{"compound": "Pb4Se7Sn3", "space_group": "R3m", "method": "DFT (PBE)", "remark": "doubtful: it includes the strain energy of another functional's geometry", "configurational energy relative to the ordered R-3m structure containing 43% unlike pairs [meV/atom]": -0.643}